Computed values

- Sc3Zr4TaN8 in R-3m: r2SCAN meta-GGA atomic volume 11.5 Å3/atom
- CuUO4 in P21/c: r2SCAN meta-GGA ΔE to next VB (same spin) 0.02 eV
- Cs2LiRuBr6 in P-3m1: r²SCAN+rVV10 pressure coefficient of the band gap dE_g/dP -53.5 meV/GPa, calculated band-gap deformation potential dE_g/d ln V 0.94 eV, calculated direct band gap deformation potential ∂Eg,dir/∂ln V 0.94 eV, fractional change in magnetic moment per fractional change in volume 0.18, modulus of hydrostatic compression 17.5 GPa
- GaAl in P-1: r2SCAN meta-GGA E_f 0.09 eV per atom